DFT results

* tungsten in Im-3m, cubic, ordered alloy with hafnium at a site fraction x = 1/16 on the tungsten sublattice, uncharged W15Hf ordered cell, symmetry Pm-3m, pulled along [100] under uniaxial stress: DFT (r2SCAN) lateral strain in the [010] direction at 15% elongation -4.2 %, lateral strain in the [010] direction at 17.5% elongation -5.1 %, lateral strain in the [010] direction at 20% elongation -6.0 %